Computed values

Task: estimate the r2SCAN+rVV10 result for SrMgSbBr in R-3m.
Answer: electrons per atom (filled shells, Sb 5s) 1.8, band centre from the valence band top (filled shells, Sb 5s) -8.51 eV, electrons per atom (filled shells, Sb 5p) 5.0, band centre from the valence band top (filled shells, Sb 5p) -1.51 eV, electrons per atom (filled shells, Br 4p) 5.7 and band centre from the valence band top (filled shells, Br 4p) -3.62 eV

Q: What does r²SCAN give for LaCe3Pr2N6 in C2/m?
A: The electrons per atom (filled shells, La 5d) is 1.5, the band centre from the Fermi level (filled shells, La 5d) is -2.51 eV, the electrons per atom (filled shells, La 4f) is 0.2, the band centre from the Fermi level (filled shells, La 4f) is -2.35 eV, the electrons per atom (filled shells, Ce 5d) is 1.6 and the band centre from the Fermi level (filled shells, Ce 5d) is -2.81 eV.

Task: estimate the r²SCAN result for Ba2MgPt3Ge4 in P-4m2.
Answer: electrons per atom (filled shells, Ge 4p) 3.2 and band centre from the Fermi level (filled shells, Ge 4p) -2.83 eV

Task: estimate the r²SCAN result for CaAu9Bi2 in R-3m.
Answer: electrons per atom (filled shells, Au 5d) 9.8, band centre from the Fermi level (filled shells, Au 5d) -4.40 eV, electrons per atom (filled shells, Bi 6s) 2.0, band centre from the Fermi level (filled shells, Bi 6s) -10.84 eV, electrons per atom (filled shells, Bi 6p) 3.3 and band centre from the Fermi level (filled shells, Bi 6p) -3.14 eV

Q: What does r²SCAN give for Ca2Au6Ga in P-3m1?
A: The electrons per atom (filled shells, Au 5d) is 9.8, the band centre from the Fermi level (filled shells, Au 5d) is -4.65 eV, the electrons per atom (filled shells, Ga 4s) is 1.4, the band centre from the Fermi level (filled shells, Ga 4s) is -6.96 eV, the electrons per atom (filled shells, Ga 4p) is 2.8 and the band centre from the Fermi level (filled shells, Ga 4p) is -3.53 eV.

Q: What does r²SCAN give for Rb2MoAs2O9 in P-1?
A: The electrons per atom (filled shells, Rb 4p) is 6.0, the band centre from the valence band top (filled shells, Rb 4p) is -7.91 eV, the electrons per atom (filled shells, Mo 4d) is 3.4, the band centre from the valence band top (filled shells, Mo 4d) is -3.84 eV, the electrons per atom (filled shells, As 4s) is 0.5 and the band centre from the valence band top (filled shells, As 4s) is -8.17 eV.

Q: What does r2SCAN+U give for Fe2PaWO8 in I-4m2?
A: The electrons per atom (filled shells, W 5d) is 2.9, the band centre from the valence band top (filled shells, W 5d) is -5.84 eV, the electrons per atom (filled shells, O 2p) is 4.9 and the band centre from the valence band top (filled shells, O 2p) is -3.93 eV.

Task: estimate the r²SCAN result for Ni8Pt6Al in P-1.
Answer: electrons per atom (filled shells, Ni 3d) 8.8, band centre from the Fermi level (filled shells, Ni 3d) -2.07 eV, electrons per atom (filled shells, Pt 5d) 9.0, band centre from the Fermi level (filled shells, Pt 5d) -3.91 eV, electrons per atom (filled shells, Al 3p) 2.4 and band centre from the Fermi level (filled shells, Al 3p) -4.79 eV

Q: What does r²SCAN give for TaRhIrAl in I-4m2?
A: The electrons per atom (filled shells, Al 3p) is 2.3 and the band centre from the Fermi level (filled shells, Al 3p) is -4.49 eV.

Task: estimate the r²SCAN result for ScMnPt2 in I4/mmm.
Answer: electrons per atom (filled shells, Sc 3d) 1.9, band centre from the Fermi level (filled shells, Sc 3d) -3.20 eV, electrons per atom (filled shells, Mn 3d) 5.4, band centre from the Fermi level (filled shells, Mn 3d) -3.50 eV, electrons per atom (filled shells, Pt 5d) 9.0 and band centre from the Fermi level (filled shells, Pt 5d) -3.88 eV

Q: What does r2SCAN+rVV10 give for CsAgGa2Br8 in P-3?
A: The electrons per atom (filled shells, Cs 5p) is 6.0, the band centre from the valence band top (filled shells, Cs 5p) is -7.02 eV, the electrons per atom (filled shells, Ag 4d) is 9.9, the band centre from the valence band top (filled shells, Ag 4d) is -1.87 eV, the electrons per atom (filled shells, Ga 4s) is 1.0 and the band centre from the valence band top (filled shells, Ga 4s) is -7.55 eV.

Task: estimate the r2SCAN+U result for Y2NiRhO6 in C2/m.
Answer: electrons per atom (filled shells, Y 4d) 1.2, band centre from the valence band top (filled shells, Y 4d) -3.83 eV, electrons per atom (filled shells, Ni 3d) 8.2, band centre from the valence band top (filled shells, Ni 3d) -3.22 eV, electrons per atom (filled shells, Rh 4d) 7.0 and band centre from the valence band top (filled shells, Rh 4d) -3.26 eV

Q: What does r2SCAN+U give for CaPuF6 in R-3m?
A: The electrons per atom (filled shells, Pu 6d) is 1.1, the band centre from the valence band top (filled shells, Pu 6d) is -3.55 eV, the electrons per atom (filled shells, Pu 5f) is 4.6, the band centre from the valence band top (filled shells, Pu 5f) is -1.19 eV, the electrons per atom (filled shells, F 2p) is 5.6 and the band centre from the valence band top (filled shells, F 2p) is -2.95 eV.

Task: estimate the r²SCAN result for Hf2NbSn in P4/mmm.
Answer: electrons per atom (filled shells, Sn 5p) 3.0 and band centre from the Fermi level (filled shells, Sn 5p) -2.94 eV

Task: estimate the r2SCAN+rVV10 result for C11H8FNO in P-1.
Answer: electrons per atom (filled shells, C 2p) 2.7, band centre from the valence band top (filled shells, C 2p) -5.19 eV, electrons per atom (filled shells, H 1s) 0.7, band centre from the valence band top (filled shells, H 1s) -6.71 eV, electrons per atom (filled shells, O 2p) 4.6 and band centre from the valence band top (filled shells, O 2p) -3.50 eV

Q: What does r2SCAN+rVV10 give for K3GaSe3 in P2_1/c?
A: The electrons per atom (filled shells, K 3p) is 6.0, the band centre from the valence band top (filled shells, K 3p) is -13.26 eV, the electrons per atom (filled shells, Ga 4s) is 1.0, the band centre from the valence band top (filled shells, Ga 4s) is -6.48 eV, the electrons per atom (filled shells, Ga 4p) is 1.8 and the electrons per atom (filled shells, Se 4p) is 5.0.

Task: estimate the r2SCAN+rVV10 result for ordered W0.5Mo0.5TeSe in P3m1.
Answer: electrons per atom (filled shells, Te 5p) 4.1, band centre from the valence band top (filled shells, Te 5p) -3.25 eV, electrons per atom (filled shells, Se 4p) 4.2 and band centre from the valence band top (filled shells, Se 4p) -3.91 eV

Task: estimate the r²SCAN result for K2Sn(AsO4)2 in P-3.
Answer: electrons per atom (filled shells, K 3p) 6.0, band centre from the valence band top (filled shells, K 3p) -10.95 eV, electrons per atom (filled shells, Sn 5s) 0.6, band centre from the valence band top (filled shells, Sn 5s) -6.98 eV, electrons per atom (filled shells, Sn 5p) 0.9 and band centre from the valence band top (filled shells, Sn 5p) -4.48 eV

Q: What does r2SCAN+rVV10 give for KNa5Te3 in Cmcm?
A: The electrons per atom (filled shells, K 3p) is 6.0, the band centre from the valence band top (filled shells, K 3p) is -13.56 eV, the electrons per atom (filled shells, Te 5s) is 1.8, the band centre from the valence band top (filled shells, Te 5s) is -9.24 eV, the electrons per atom (filled shells, Te 5p) is 5.3 and the band centre from the valence band top (filled shells, Te 5p) is -0.75 eV.

Task: estimate the r²SCAN result for BaSrPbO4 in Cmcm.
Answer: electrons per atom (filled shells, O 2p) 5.2 and band centre from the valence band top (filled shells, O 2p) -1.32 eV

Q: What does r²SCAN give for Sr2Ni5B4 in C2/m?
A: The electrons per atom (filled shells, Ni 3d) is 8.9, the band centre from the Fermi level (filled shells, Ni 3d) is -1.95 eV, the electrons per atom (filled shells, B 2p) is 2.8 and the band centre from the Fermi level (filled shells, B 2p) is -4.12 eV.

Task: estimate the r2SCAN+U result for MgTi2O4 in P2_1.
Answer: electrons per atom (filled shells, Ti 3d) 2.2, band centre from the valence band top (filled shells, Ti 3d) -3.54 eV, electrons per atom (filled shells, O 2p) 5.1 and band centre from the valence band top (filled shells, O 2p) -5.10 eV

Task: estimate the r²SCAN result for Nb5Pt4Zn in P4/mmm.
Answer: electrons per atom (filled shells, Nb 4d) 4.3, band centre from the Fermi level (filled shells, Nb 4d) -2.40 eV, electrons per atom (filled shells, Pt 5d) 8.8, band centre from the Fermi level (filled shells, Pt 5d) -4.16 eV, electrons per atom (filled shells, Zn 3d) 9.9 and band centre from the Fermi level (filled shells, Zn 3d) -7.20 eV

Q: What does r²SCAN give for Pd6ZnSb in P4/mmm?
A: The electrons per atom (filled shells, Pd 4d) is 9.4, the band centre from the Fermi level (filled shells, Pd 4d) is -2.63 eV, the electrons per atom (filled shells, Zn 3d) is 10, the band centre from the Fermi level (filled shells, Zn 3d) is -6.88 eV, the electrons per atom (filled shells, Sb 5s) is 1.6 and the band centre from the Fermi level (filled shells, Sb 5s) is -9.67 eV.